Computed values

When a free-standing 2D crystal of Mo2WSSe5 (Cm, no. 8) (1L) is calculated with rev-vdW-DF2 (remark: doubtful), the conduction band minimum below the vacuum level is 4.1 eV.
When the (010) face of Cd3Mg2S2Se3 (Cm, no. 8) (6.3 Å slab) is calculated with PBEsol, the conduction band minimum below the vacuum level is 3.8 eV.
When the (11-20) face of InKSbH (R3m, no. 160) (13.6 Å slab) is calculated with PBEsol, the conduction band minimum below the vacuum level is 2.8 eV.
When the (001) surface of TiSnS4 (P21/c) (12.2 Å film) is calculated with OFR2, the conduction band minimum below the vacuum level is 5.2 eV.
We ran HISS on the (111) face of PtK2 (Fm-3m, no. 225) (8.6 Å slab) and found that its conduction band minimum below the vacuum level is 1.4 eV.
When the (100) surface of InAlSb2 (P-4m2) (11.2 Å film) is calculated with PBEsol+D3, the conduction band minimum below the vacuum level is 4.0 eV.
We ran HSE12s+SOC on a sheet of HfSeH2 (R-3m) (2 layers) and found that its conduction band minimum below the vacuum level is 4.6 eV.
We ran r2SCAN+rVV10 on the (110) face of AgRbC2 (P4/mmm, no. 123) (9.5 Å slab) and found that its conduction band minimum below the vacuum level is 2.3 eV.
We ran PBEsol on the (11-20) face of CdMgSeTe (R3m, no. 160) (6.6 Å slab) and found that its conduction band minimum below the vacuum level is 3.6 eV.
We ran HSE06 on the (010) face of CuLaO3 (Pbcm, no. 57) (12.6 Å slab) and found that its conduction band minimum below the vacuum level is 3.6 eV.
We ran PBEsol on the (11-20) face of SnLaSbO6 (P312, no. 149) (5.3 Å slab) and found that its conduction band minimum below the vacuum level is 4.7 eV.
We ran PBEsol on the (101) face of Ti2Y2O5S2 (I4/mmm, no. 139) (11.1 Å slab) and found that its conduction band minimum below the vacuum level is 3.9 eV.
When the (11-20) face of NiNaO6I (P312, no. 149) (9.9 Å slab) is calculated with PBEsol, the conduction band minimum below the vacuum level is 6.4 eV.
We ran HISS on the (110) surface of KTiPSe5 (C2/m) (13.5 Å film) and found that its conduction band minimum below the vacuum level is 4.3 eV.
When the (110) face of ZrHfO4 (I4_1/amd, no. 141) (3.6 Å slab) is calculated with r2SCAN, the conduction band minimum below the vacuum level is 2.1 eV.
When a free-standing 2D crystal of GaInSeTe (P3m1, no. 156) (3-layer-thick film) is calculated with r2SCAN+D3(BJ) (remark: doubtful), the conduction band minimum below the vacuum level is 5.1 eV.